## tantalum metal [Im-3m], under uniaxial tension along [211], all other stress components relaxed
r2SCAN meta-GGA results
bond length d of the most stretched Ta–Ta pair at a tensile strain of 10%: 3.094 angstrom
bond length d of the most stretched Ta–Ta pair at a tensile strain of 12.5%: 3.159 angstrom
bond length d of the most stretched Ta–Ta pair at a tensile strain of 15%: 3.220 angstrom
bond length d of the most stretched Ta–Ta pair at a tensile strain of 16.2%: 3.240 angstrom